| Formula | Symmetry | Case | Functional | Remark | Result |
|---|---|---|---|---|---|
| the gas-phase reaction MnCp(CO)2(PEt3) → MnCp(CO)(PEt3) + CO | - | - | PBE0-D3(BJ) | - | reactant Mn-C distance to the leaving group 1.754 Å; Wiberg-Mayer bond order to the leaving group (total) 1.11; relaxed force constant (1/compliance constant) of the scissile bond 364 N/m; atoms-in-molecules (AIM) charge on the leaving ligand in the reactant -0.34 e; electronic dissociation energy to unrelaxed fragments 248 kJ mol⁻¹ |
| w-GaN:Sc with Sc at 33.3% of cation sites | - | (0001) epitaxial film, +2% biaxial strain, alloy modeled by one Ga32Sc16N48 SQS | DFT-PBEsol | not checked against measurements | lattice parameter a 3.365 Å; cell length c 5.073 Å |
| LaIr3B2 | P6/mmm | geometry optimized at the r²SCAN level | DFT-r2SCAN | - | (ρ₀λ)_a, constant mean free path 23.5 ×10⁻¹⁶ Ω m²; product of bulk resistivity and electron mean free path for current along c, with constant mean free path 11.3 ×10⁻¹⁶ Ω m²; product of bulk resistivity and electron mean free path ρ0λ (constant λ, conductivity averaged over directions) 17.3 ×10⁻¹⁶ Ω m² |
| gaseous Mo(NtBu)Me2⁻ | - | doublet, anion of: (tert-butylimido)dimethylmolybdenum | B2GP-PLYP-D3(BJ)//ωB97X-D3(BJ) | a ground state's spin is unsure | E_elec(S = 3/2) − E_elec(S = 1/2) 0.21 eV |
| O vacancy defect near the interface of an amorphous Al2O3 film with a β-Ga2O3(-201) substrate | - | 3.1 Å into the β-Ga2O3 from interface 2, at a site bonded to 3 Ga | TASK | one site in one model; a metastable level in HSE06; the same calculation in HSE06 missed its lab check | Fermi-level position of the +2/+1 charge-state crossover above the β-Ga2O3 VBM 2.69 eV; Fermi-level position of the +1/0 charge-state crossover above the β-Ga2O3 VBM 2.48 eV |
| the reaction CH3CH2CH2CH2* → CH3CH2CH2CH* + H* on Ru(0001) | - | - | harmonic transition-state theory on RPBE//rev-vdW-DF2 | - | log₁₀ of the forward rate constant kf (s⁻¹) at 200 °C 10.5; log₁₀ of the forward rate constant kf (s⁻¹) at 300 °C 10.9; log₁₀ of the forward rate constant kf (s⁻¹) at 400 °C 11.2; log10 of the reverse reaction rate per site in s⁻¹ at unit coverages and 300 °C 5.8 |
| interstitial F in amorphous Ga-Zn oxide (Ga:Zn = 2:1) | - | at a site where it rests at charge -1 as a fluoride ion, with F bonded to Zn at 1.98 Å, Ga at 2.21 Å, Ga at 2.24 Å, Fermi level at the conduction band minimum, against ½F2 | HISS | a learned potential made the glass; not checked against measurements; one site in one model; includes a lasting rearrangement of the glass | formation energy of the defect in the -1 charge state -4.04 eV |
| OH-terminated amorphous Al2O3 (7.2 OH nm⁻²) | - | bis(ethylbenzene)molybdenum adsorbed on a full inhibitor layer of butylphosphonic acid (bound by BuPO3H2 + OH* → PC4H10O3* + H2O; 5.4 per nm²), surface cell area 1.11 nm² | transition-state theory on HSE06-D3(BJ)//r2SCAN+rVV10 | not checked against measurements; crowded by its periodic images; one patch of a glass that a learned potential made; the reference layer relaxed to a lower form; the slab has a lower form; with estimated vibrations | Arrhenius desorption activation energy of the intact molecule at 250 °C 0.69 eV; log10 k_des (k_des in s⁻¹) for desorption of the intact molecule at 150 °C 10.2; log10 k_des (k_des in s⁻¹) for desorption of the intact molecule at 250 °C 11.8; log10 k_des (k_des in s⁻¹) for desorption of the intact molecule at 350 °C 12.9 |
| one Li atom on substrate-free monolayer 1H-WSe2 with a W-centred vacancy complex that includes all six Se neighbours, three from each face | - | adsorbed state, relaxed | r2SCAN+rVV10 | this method missed its lab check | absolute out-of-plane displacement from the sheet mid-plane 1.11 Å |
| Si dangling bond with two N and one O back bonds near the Si(001)/Si4O5N2 interface | - | 4.1 Å into the amorphous Si4O5N2 from interface 1, total charge 0, reaction: Si• + HCl → Si-Cl + H | HISS | one path at one site in one model; the released atom ends up bonded, not free; not checked against measurements | Ea,fwd 0.09 eV |
| a-InGaZnO4 | - | Zn atom (bonded to 4 O; 3.78 Å from the defect) at interstitial H (charge -1; as H on metal; nearest metals Zn at 1.7 Å, Ga at 1.8 Å, Zn at 2.7 Å, Ga at 2.9 Å and Zn at 3.0 Å) | DFT-r2SCAN | not checked against measurements; a learned potential made the glass; usually not the lowest form at this charge; without the cell's charged background, about 0.2 eV higher per unit of positive charge; with the core hole its sign may differ | Zn 1s binding energy shift in the initial-state approximation, relative to the Zn mean in the pristine film 0.26 eV; initial-state ΔBE(Zn 1s) vs. the same atom without the defect 0.03 eV |
| stepped 4H-SiC(0001) surface with bilayer steps, H-terminated except at the reaction site | - | reaction AlCl3(g) → AlCl2* + Cl* (dissociative adsorption; AlCl2 goes to the C atom and Cl to the Si atom) at an atom of a step's edge and the lower terrace's nearest (bare C and bare Si), 2.62 nm² supercell | HSE06-D3(BJ)//r2SCAN+rVV10 | not checked against measurements | adsorption energy prior to reaction, negative for binding -4.18 eV |
| indium zinc oxide (amorphous, 2 In per 1 Zn) | - | O atom (bonded to 2 In and 2 Zn at 1.97 to 2.30 Å), defect-free quenched configuration #2 | LAK on r2SCAN geometries | such values missed their lab check; a learned potential made the glass | ¹⁷O C_Q 2.25 MHz |
| H interstitial in amorphous In-Ga-O (In:Ga = 1:5) | - | 180-atom model no. 6 | HISS | a learned potential made the glass; not checked against measurements | Ec − E(+1/-1) between the ground-state sites of the two charge states (q = -1: hydride only) -0.23 eV; +1/-1 transition level depth below the conduction band edge, from the global-minimum site of each charge state -0.16 eV |
| amorphous Ta2O5 with 4.7 OH per nm² | - | inhibitor layer of butanethiol (bound by BuSH + OH* → C4H9S* + H2O), 1.27 nm² cell | ωB97M-V//r2SCAN+rVV10 | r2SCAN+rVV10 missed its lab check on layers' densities and losses; one patch of a glass that a learned potential made; the full layer is unfavourable at 200 °C and 100 Pa; the slab has a lower form | reaction energy per newly adsorbed molecule as the surface density rises from 2.4 to 3.1 molecules/nm² 0.07 eV; reaction energy per newly adsorbed molecule as the surface density rises from 3.1 to 3.9 molecules/nm² 0.35 eV |
| gas-phase reaction MoH2Cp2 + C6H5OH → MoH(OC6H5)Cp2 + H2 | - | second reactant: a molecular model of a phenolic hydroxyl; surface modeled: an oxidised carbon mask, or a resist | ωB97X-D3(BJ) | - | Mo-O bond length in the first product (bond formed by the reaction) 2.07 Å; MBO of the newly formed Mo–O bond in product 1 0.65; q_Hirshfeld(Mo) in product 1 0.49 e; newly formed H–H bond length in the second product 0.76 Å; MBO(H–H) for the new bond in product 2 1.00 |